Compound & Symmetry & System & Method & Remark & Result \\
\hline
SeTeW & P6$_3$mc, no. 186 & freestanding sheet, 3 layers & HSEsol & - & calculated energy band gap 0.6 eV \\
double perovskite Ba$_2$MgO$_6$W & Fm$\bar{3}$m, no. 225 & neutral vacant barium site, 30-atom cell & DFT-PBE & - & total magnetization of the cell 2 Bohr magnetons; maximum site-projected spin moment 0.199 Bohr magnetons \\
corundum-type In$_2$O$_3$ & R$\bar{3}$c, no. 167 & neutral hydrogen interstitial, 40-atom cell, O-rich & r2SCAN+D3(BJ)-ATM & - & formation energy E$_f$ 1.0 eV \\
NbSi$_4$Ti & Pmma, no. 51 & - & RPBE & doubtful: the average over energy may be far from the value at the Fermi level itself, and can even change the other way & near-Fermi-level density of states (DOS, window half-width ≈ 0.4 eV) 0.351 states/eV per atom \\